Simulation summary

Zn on Al's site in zinc-blende AlAs (F-43m) (charge -1) was studied in GGA-PBEsol, where its zinc–arsenic distance for the 4 closest arsenic neighbors equals 2.44 Å and its Zn–As stretching force constant for the 4 nearest As neighbors equals 4.5 eV/Å².
Within HSE06 on r2SCAN geometries, an O atom (bonded to 2 In, 1 Ga and 1 Zn; 2.79 Å from the defect) at an O vacancy holding one H (charge +1; as H on metal; the missing O was bonded to 2 In, 1 Ga and 1 Zn; nearest metals Ga at 2.0 Å, In at 2.0 Å, In at 2.5 Å, Zn at 2.8 Å and Zn at 3.5 Å) in low-density a-InGaZnO4 (ρ = 4.75 g/cm³) (remark: such values missed their lab check; a learned potential made the glass; the sign means little, as η is near 1) is found to have an oxygen-17 quadrupolar coupling C_Q of 3.66 MHz.
interstitial H near the interface of orthorhombic Hf0.5Zr0.5O2(100) on amorphous SiO2 (2.8 Å into the amorphous SiO2 from interface 2, bonded to 1 O at charge +1, bonded to 1 Si + 1 Zr at charge -1) was studied in TASK (remark: one site in one model; a metastable level in HSE06; its depth differs with its charge; the same calculation in HSE06 missed its lab check), where its (+1/0) charge transition level above the VBM of orthorhombic Hf0.5Zr0.5O2 equals 4.27 eV and its (0/-1) charge transition level above the VBM of orthorhombic Hf0.5Zr0.5O2 equals 2.05 eV.
Within ωB97M-V//r2SCAN+rVV10, BCl3 adsorption on OH- and H-covered Si(100)-2×1, one OH and one H per dimer, all OH on the same side of the row (coverage 0.85 × 10¹⁴ cm⁻², molecular state) (remark: not checked against measurements; at best metastable, as a reacted form is lower in r2SCAN+rVV10) is found to have an adsorption energy E_ads (negative = exothermic) of -1.20 eV.
Within unimolecular rate theory on CCSD(T)//PBE0-D3(BJ), gaseous CH4 (10 Pa in N2 carrier gas at 100 Pa) (remark: the same calculation in ωB97M-V missed its lab check on main-group rates) is found to have a lg(k_upper / s⁻¹) at 100 °C, one-step unimolecular decomposition, sum over channels of -47.7, a lg(k_upper / s⁻¹) at 200 °C, one-step unimolecular decomposition, sum over channels of -34.9, a lg(k_upper / s⁻¹) at 300 °C, one-step unimolecular decomposition, sum over channels of -26.6 and a lg(k_upper / s⁻¹) at 400 °C, one-step unimolecular decomposition, sum over channels of -20.8.
Within scalar-relativistic ωB97M-V, an isolated pair of neutral N and Re atoms (lowest electronic state found, relative to the separate atoms) (remark: not checked against measurements) is found to have a two-body interaction energy at 0.2 Å separation of 8254.7 eV, a two-body interaction energy at 0.25 Å separation of 5050.8 eV, a two-body interaction energy at 0.3 Å separation of 3288.8 eV, a two-body interaction energy at 0.35 Å separation of 2204.9 eV, a two-body interaction energy at 0.4 Å separation of 1518.7 eV and a two-body interaction energy at 0.45 Å separation of 1077.0 eV.
Within HISS, hydrogen interstitial (H_i) in amorphous In-Ga oxide with In:Ga = 3:1 (32 sampled electron trap sites, E_F at the CBM) (remark: a learned potential made the glass) is found to have a share of sites most stable in charge state +1 of 100 %.
Within LAK on r2SCAN geometries, the F-43m SiGe host with aluminum incorporated at 3.7% of the silicon lattice positions (8.7×10²⁰ cm⁻³) (ordered alloy, periodically repeated neutral dopants, lattice constants fixed at the undoped r2SCAN values, no SOC) (remark: not checked against measurements) is found to have an E_V(doped) − E_V(undoped) with the host cores aligned of 0.142 eV, a spectral weight retained by the valence band edge of 93 %, an Al contribution to the valence band maximum of 3.2 %, a ΔE_CBM (doped minus undoped, host cores aligned) of 0.064 eV, a Bloch spectral weight of the CB edge of 99 % and an Al contribution to the conduction band minimum of 1.0 %.